Simulation summary

YBi(AsO4)2 in I-4m2 by r²SCAN → max. thickness-shear k² 2.2 %, maximum effective transverse piezoelectric coefficient e_31,f 0.54 C/m2, max. energy harvesting FoM 2.1 GPa
NiGa2O4 in P4122 by r2SCAN+U and PBEsol+U → strongest infrared line wavenumber 406 cm^-1, absolute infrared intensity of the most intense band 927 km/mol, total intensity of the IR-active modes 4212 km/mol, ω_LO,max 713 cm^-1